{"compound": "intermetallic ZrTaCo4", "space_group": "F-43m, No. 216", "method": "r²SCAN", "largest atomic moment [μB]": 1.44, "magnetisation [T]": 0.72, "size of the spin polarisation at Fermi level [%]": 45, "lead of parallel spins over the best other order [meV per magnetic atom]": 30}
{"compound": "copper antimonide CuSb3", "space_group": "R-3m, No. 166", "method": "r2SCAN+rVV10", "magnetic moment [μB/atom]": 0.00}
{"compound": "calcium chromium tin oxide Ca23CrSn4O32", "space_group": "P2/m, No. 10", "method": "r2SCANh", "theoretical band gap [eV]": 1.85}
{"compound": "lithium strontium tantalum oxide LiSr3TaO6", "space_group": "R-3c, No. 167", "method": "derived from HSE06, and from the study of self-trapping (r2SCAN, with the carrier's self-interaction removed), with any spin-orbit correction", "theoretical band gap, with any spin-orbit shift, less the depth of the self-trapped electron's level [eV]": 4.20}
{"compound": "tantalum sulfide Ta3S2", "space_group": "I4/mmm, No. 139", "method": "r2SCAN+D4", "formation energy [eV/atom]": -0.75}
{"compound": "lanthanum gold telluride La4AuTe3", "space_group": "Cmmm, No. 65", "method": "r²SCAN", "theoretical band gap [eV]": 0.00}
{"compound": "intermetallic VRu15", "space_group": "P-6m2, No. 187", "system": "without spin polarization", "method": "r²SCAN", "density [g/cm³]": 12.08, "cohesive energy [eV/atom]": 6.24, "states at Fermi level [per eV per atom]": 0.743}
{"compound": "gadolinium indium bromide GdInBr6", "space_group": "C2, No. 5", "system": "(001) surface plane", "method": "r2SCAN+rVV10", "adsorption energy of CO by the try's functional [eV]": -0.088, "length of the adsorbed CO's bond [Å]": 1.127}
{"compound": "K2Se2O7", "space_group": "C2/c, No. 15", "system": "gap: G0W0, wavelength: 589, thickness: 500", "method": "G0W0@r2SCAN", "theoretical band gap by G0W0 to which the spectrum is moved [eV]": 7.02}
{"compound": "Mg2Mn2Nb2O9", "space_group": "P-3c1", "method": "HSE06", "theoretical least direct gap [eV]": 4.10, "density [g/cm³]": 4.83, "energy above competing phases [meV/atom]": -3}
{"compound": "intermetallic Pr2Pd2Cd", "space_group": "P4/mbm, No. 127", "method": "r²SCAN", "volume [Å³/atom]": 24.1}
{"compound": "Ba6GeO2", "space_group": "C2/m", "system": "(001) surface", "method": "RPBE", "adsorption energy of whole N2 in RPBE [eV]": -0.95}
{"compound": "Rb16Fe15TiF48", "space_group": "I4/mmm", "method": "r2SCAN+U", "largest atomic moment [μB]": 3.47, "magnetisation [T]": 0.02}
{"compound": "tungsten carbide W9C4", "space_group": "R32, No. 155", "system": "(10-12) surface plane", "method": "r²SCAN", "surface energy [J/m2]": 3.19}
{"compound": "NaCl-type DyP", "method": "r²SCAN", "shear modulus [GPa]": 66, "Young's modulus [GPa]": 161}
{"compound": "intermetallic Mn5Ga6(100)", "space_group": "C2/m, No. 12", "method": "r²SCAN", "remark": "on (100), next to Mn", "barrier to splitting adsorbed H2O in r2SCAN [eV]": 1.11, "barrier to splitting gaseous H2O in r2SCAN [eV]": 0.69, "transition-state energy for splitting H2O in r2SCAN [eV]": 0.689}
{"compound": "anhydrite (CaSO4)", "method": "r²SCAN", "magnetic moment [μB/atom]": 0.00}
{"compound": "Zr3GeO8", "space_group": "I-42m", "method": "G0W0@r2SCAN", "theoretical band gap by G0W0 [eV]": 6.16}
{"compound": "In4GeSb2Te", "space_group": "I-42m, No. 121", "method": "r²SCAN", "theoretical band gap [eV]": 0.07}
{"compound": "magnesium mercury cadmium selenide MgHg2Cd2Se5", "space_group": "C2, No. 5", "system": "(42-3) surface plane", "method": "r2SCAN+rVV10", "surface energy [J/m2]": 0.43}
{"compound": "Zn16TaSi15O48", "space_group": "P1", "method": "r²SCAN", "formation energy [eV/atom]": -2.44}
{"compound": "tantalum vanadium carbide TaV2C", "space_group": "Cmcm, No. 63", "method": "r²SCAN", "shear modulus [GPa]": 164, "Young's modulus [GPa]": 409}
{"compound": "gadolinium iron boride GdFeB4", "space_group": "Pbam, No. 55", "system": "(211) surface plane", "method": "r²SCAN", "adsorption energy of whole NH3 in r2SCAN [eV]": -1.01}
{"compound": "intermetallic BaMg2Bi2", "space_group": "P-3m1, No. 164", "method": "HSE06", "theoretical band gap [eV]": 1.12}